Computed values

Calculations on Cr in solid solution in hexagonal NbSi<sub>2</sub> (space group P6<sub>2</sub>22) (chemical-potential range limited by precipitation of the pure elements or by vacancies forming spontaneously, without other compounds as competing phases) with DFT (r2SCAN) (remark: this method missed its lab check; this route is in doubt) yield an activation energy for Nb-vacancy-mediated diffusion at equilibrium under Nb-rich conditions, referenced to the most stable site of 9.24 eV and an equilibrium E<sub>a</sub> for Nb-vacancy-assisted diffusion from the ground-state site, Si-rich of 7.11 eV.